Computed values

formula, symmetry, system, theory, remark, result, measured
MnC18N5H16O4, P-1, +4.5% uniaxial strain along [001], LDA+U, doubtful, hole mass (harmonic mean over directions) 2.186 m_e, -
zinc gallate (ZnGa₂O₄), Cmcm, -, vdW-DF3-opt1, -, hole mass (harmonic mean over directions) 1.389 m_e, -
Ga6AlP6As, R3m, -, r2SCAN, -, hole mass (harmonic mean over directions) 0.272 m_e, -
W₃S₂Se₄, P3m1, -, HSE06+D3, doubtful, hole mass (harmonic mean over directions) 0.819 m_e, -
tetragonal perovskite strontium stannate, -, ε_biax = +1.5% in the (001) plane, N12, doubtful, hole mass (harmonic mean over directions) 1.916 m_e, -
R-Nb2O5, C2/m, "+2.4% uniaxial strain along [001], other dimensions held", PBEsol, -, "hole mass (harmonic mean over directions) 2.012 m_e; energy relative to the unstrained cell 5.009 meV/atom; uniaxial stress, positive in tension 4.596 GPa", -
ZnAg₂SiO₄, Pc, ε_biax = +0.8% in the (001) plane, PBEsol, doubtful, hole mass (harmonic mean over directions) 3.369 m_e, -
Si₄H₁₁NO₂Te, Pmn2₁, -, TPSS, doubtful, hole mass (harmonic mean over directions) 5.393 m_e, -
Y₂SeO₆, I4̄2m, ε_biax = -1% in the (110) plane, PBEsol, doubtful, hole mass (harmonic mean over directions) 1.841 m_e, -
SnCl2F, I4/mmm, -, MVS, doubtful, hole mass (harmonic mean over directions) 0.591 m_e, -
orthorhombic tin selenide, Pnma, -1.5% [001] uniaxial strain, rev-vdW-DF2, -, "hole mass (harmonic mean over directions) 0.253 m_e; energy relative to the unstrained cell 0.510 meV/atom; uniaxial stress, positive in tension -0.385 GPa", "unstrained SnSe (orthorhombic, Pnma): hole mass = 0.15 m_e (density-of-states)"
C₈H₆I₄, P1̄, at p = 6 GPa, SCAN, -, hole mass (harmonic mean over directions) 0.779 m_e, -
C2I4O2Pt2, C2/c, at 2 GPa, rev-vdW-DF2, -, hole mass (harmonic mean over directions) 1.577 m_e, -
brownmillerite dicalcium aluminate, -, at p = 2 GPa, r2SCAN, doubtful, hole mass (harmonic mean over directions) 1.293 m_e, -
ordered Cd₀.₂₅Zn₀.₅Hg₀.₂₅S, I4̄, -, PBEsol, -, hole mass (harmonic mean over directions) 0.300 m_e, -
ZrAl₂SrO₆, R32, -, mTASK, doubtful, hole mass (harmonic mean over directions) 1.659 m_e, -
ordered Cd₀.₂Zn₀.₈Se₀.₆Te₀.₄, Cm, -, LDA, doubtful, hole mass (harmonic mean over directions) 0.151 m_e, -
87R-SiC, R3m, "+2.4% biaxial strain in the (0001) plane, other dimensions held", GFN1-xTB (tight binding), doubtful: the result may have an error that comes from the set-up or the analysis, hole mass (harmonic mean over directions) 0.887 m_e, "unstrained SiC (4H, P63mc): hole mass = 1 m_e (density-of-states)"
AgK₅O₂Se, P4/mmm, using the K₅AgO₂Po cell parameters, AK13, doubtful, hole mass (harmonic mean over directions) 4.031 m_e, -
Zn₃CdGeO₆, R3m, -, r2SCAN, doubtful: the gap is so narrow that the bands may be inverted, hole mass (harmonic mean over directions) 0.342 m_e, -
In₃YLa₂S₆, C2/m, ε_biax = +2.25% in the (010) plane, WC, -, hole mass (harmonic mean over directions) 0.362 m_e, -
Al₃N₂As, R32, -, TASK, -, hole mass (harmonic mean over directions) 1.833 m_e, -
BiYbO₄, I4₁/amd, -, HLE17, doubtful, hole mass (harmonic mean over directions) 2.781 m_e, -
Hg₆TeS₃Se₂, -, 2D sheet, r2SCAN, doubtful, hole mass (harmonic mean over directions) 0.272 m_e, -